Simulation summary

Within GGA-PBEsol, Ti₆Rh₂MnCo₃ (I4mm) is found to have a mixing enthalpy with respect to P4/mmm Ti₃RhCo₂ and P4/mmm Ti₃RhMn₂ of -13.28 meV per atom, a Voigt-Reuss-Hill Poisson ratio ν_VRH of 0.356, an isotropic aggregate VP of 5.993 km/s, a S-wave velocity of the polycrystalline material of 2.831 km/s and a ΘD (elastic) of 400.9 K.